Calculated properties

formula, space group, case, method, remark, result
monoclinic BSF, P21/m, "bromine on the sulfur site (Br_{S}), 1 in every 16 substituted", r²SCAN+D3(BJ), doubtful, energy of substitution 2.19 eV
Ti3V2CrC6, C2/m, "Hf substituting for Ti (site 1 of 2), 1 in 6", PET-OMat-S (machine-learned potential), -, energy of substitution 0.31 eV
monoclinic Ga3SiCPN2, Pm, -, PET-OMat-S (machine-learned potential), -, average volume per atom 13.3 Å^3/atom
tetragonal Ta8Pd intermetallic, I4/mmm, -, HSE03, -, DOS near E_F (about ±0.4 eV) 0.714 states/eV per atom